crystal	symmetry	case	method	remark	result
TaFePt14	P4/mmm, no. 123	neutral N at an interstitial site (N_i), 32 atoms per supercell, pure elements as reference	BEEF-vdW	doubtful: it includes the strain energy of another functional's geometry	formation energy 3.11 eV
Be2SnSiAs4	I-4	Mg substituting for Be (site 2 of 2), 1 in 10	SevenNet-l3i5 (machine-learned potential)	-	substitution energy -0.22 eV
Ag8Sb	I4/mmm	(100) surface, 8.7 Å film	DFT (PBEsol)	-	surface energy 1.04 J/m2
Pt4Ni5	I4/mmm	(100) surface, 15.6 Å film	DFT (PBEsol)	-	net magnetic moment 0.52 μB/atom
Zr4Si4Te2SeS	I4mm, no. 107	-	optB88-vdW	doubtful: it includes the strain energy of another functional's geometry	energy of mixing from Zr2Si2TeSe and Zr2Si2TeS in the P4mm structure 2.397 meV/atom
Sr5Al6	P-6m2, no. 187	neutral vacant Sr site (VSr) (16-fold site), supercell of 33 atoms, under aluminum-rich conditions	DFT (r2SCAN)	-	formation energy 0.92 eV
Al2BP2As	I-4m2, no. 119	P-site Sb (SbP), 1-in-18 replacement	HSE12	-	calculated widest gap near the Fermi level 1.477 eV; calculated gap between filled and empty levels 1.477 eV
La2CrAl3	P63/mmc, no. 194	-	hybrid DFT (HSE06)	-	net magnetic moment 0.59 μB/atom
L12 Fe3Ni	Pm-3m	neutral Fe vacancy, 32-atom cell, Ni-rich	DFT (PBEsol)	-	formation energy 2.03 eV
CaBiO2I(110) surface	Cmcm, no. 63	20.9 Å thin film	hybrid DFT (HSE06)	-	calculated smallest direct gap 3.940 eV
DyCo2Si2	I4/mmm, no. 139	-	HISS	-	density of states within about 0.2 eV of the Fermi level 0.202 states/eV per atom; spin polarisation near the Fermi level -1.64 %; largest spin moment on one atom 5.040 μB
ScAuGa	P-6m2	Cd substituting for Ga, 1 in 12	GAM	doubtful: it includes the strain energy of another functional's geometry	substitution energy 1.02 eV